Simulation summary

Si on the Sc site at the coincidence interface between Al$_{3}$Sc(111) and O-terminated α-quartz SiO$_{2}$(0001), preferred site, area per solute 0.87 nm², surface cell ratio 3:4, relative rotation 30°, residual SiO$_{2}$ strain 1.7% / 1.7% by DFT-r2SCAN (remark: an idealized interface, with no sites tried inside the SiO2; the partner has distorted; a lower structure may exist) → nearest Al neighbor distance of the Si solute 2.42 Å, nearest Sc neighbor distance of the Si solute 2.68 Å, nearest O neighbor distance of the Si solute 3.32 Å, site volume of the Si solute from Voronoi tessellation 19.4 Å3